Simulation summary

Calculations on the reaction Mo(N(CH3)2)4* → Mo(N(CH3)2)3* + N(CH3)2* on Si-terminated tetragonal MoSi2(112) precovered with 4.8 CH3 per nm² (1.65 nm² cell) with RPBE//rev-vdW-DF2 (remark: the surface itself rearranges; the layer rearranges into a higher form than its reference, and a lower one may exist; DFT didn't follow the whole path) yield an energy of the transition state relative to the gas-phase reactant of 5.47 eV.
With r2SCAN, we obtain for amorphous Ni60Nb40 with one Nb atom replaced by Ti (mean over sites) (remark: not checked against measurements; a learned potential made the glass; only 2 sites gave a value; sites were chosen for an easy hop of the host's atom) a binding energy to a neighbouring Nb vacancy (positive if they attract) of -0.01 eV and a barrier to hop into a neighbouring Nb vacancy of 0.54 eV.
Calculations on a vanadium dopant on a Ga site in zinc blende GaP (net spin 2 μB at charge 0 and 3 μB at charge -1) with DD-r2SCAN yield a mass-weighted displacement ΔQ between the charge states (0/-1) of 2.01 amu^½ Å and a largest displacement of an atom between the charge states (0/-1) of 0.18 Å.
With RPBE//rev-vdW-DF2, we obtain for the decomposition of surface-bound HCOOH to surface-bound CHOH and O on Ir(211) with 1.8 coadsorbed CH2CHCH2 per nm² (1.09 nm² cell) (remark: not checked against measurements) a reaction energy (each species adsorbed separately) of -0.53 eV.
With HSE06 on r2SCAN geometries, we obtain for a Ga atom (bonded to 5 O; to 4 O without the defect; 3.13 Å from the defect) at an O vacancy (charge +2; the missing O was bonded to 2 Ga and 1 Zn; nearest metals Ga at 2.3 Å, Zn at 2.3 Å, Ga at 2.4 Å, Ga at 3.1 Å and Ga at 3.4 Å) in a-GaZnO (Ga:Zn = 2:1) (remark: such values missed their lab check; a learned potential made the glass) a quadrupole coupling C_Q of ⁷¹Ga of -16.1 MHz.
Calculations on a Tc dopant on a Ti site in rutile TiO2 in P4_2/mnm, tetragonal (net spin 2 μB at charge -1 and 3 μB at charge -2) with DD-r2SCAN (remark: depends on the cell's size; such values missed their lab check) yield a relaxation energy (charge -1, from the geometry of charge -2) of 0.81 eV, a Huang Rhys factor (charge -1, from the geometry of charge -2) of 17, an effective phonon energy (charge -1, along the -1/-2 configuration coordinate) of 38 meV and an effective phonon energy (charge -2, along the -1/-2 configuration coordinate) of 31 meV.
Calculations on the reaction O-H* + Si2H6 → O-SiH3* + SiH4 (first ligand exchange) on amorphous InGaZnO4 with a surface OH density of 6.9 nm⁻² (1.16 nm² cell) with r2SCAN+rVV10 (remark: one patch of a glass that a learned potential made) yield a Hirshfeld charge of the reacting H atom (at the transition state) of 0.10 e, a highest occupied level of the slab (after the step, with any gaseous product gone, relative to vacuum) of -5.91 eV, a lowest unoccupied level of the slab (after the step, with any gaseous product gone, relative to vacuum) of -4.09 eV and a change in the cell's outward dipole (after the step, with any gaseous product gone, from the surface before the step) of -0.07 e Å.
Calculations on the ligand transfer Cl* + Hacac → acac* + HCl, which hands acac to a top La atom (originally bonded to 8 Cl) on (10-10) LaCl3 (1.96 nm² cell) with ωB97M-V//r2SCAN+rVV10 (remark: not checked against measurements) yield an adsorption energy before reaction (negative if bound) of -1.48 eV, a reaction energy (from the separated reactants to the separated products) of -0.28 eV, a reaction energy (from the separated reactants to the adsorbed products, before desorption) of -0.56 eV and a desorption energy of the gaseous product of 0.27 eV.